1. bilayer of α-In2Se3-type Ga2Te3 (fourfold side up) on α-In2Se3-type Ga2Te3 (fourfold side down) midway between AbBcA BcAaB and AbBcA CaBbC stacking, stacking sequence read from the bottom up, capital letters denote anions: DFT-LDA (remark: not checked against measurements; rough, as the gap is nearly or fully closed; a layer's own planes slip at some shifts, so it may keep its form only by symmetry; a layer's own planes begin to slip between the stable stackings) total energy minus that of the AbBcA BcAaB stacking 26.20 meV per unit cell